Calculations on tetrakis(dimethylamido)hafnium adsorbed on a full inhibitor layer of 1-hexyne (bound by BuCCH → C6H9* + ½ H2; 5.4 per nm²), less one molecule per cell, on bare W(110) (1.48 nm² cell, gas at 10 Pa) with transition-state theory on rev-vdW-DF2//r2SCAN+rVV10 (remark: not checked against measurements; with estimated vibrations) yield a log10(equilibrium coverage) of the molecularly adsorbed species at 250 °C, as a fraction of sites and with reactions neglected of -11.5.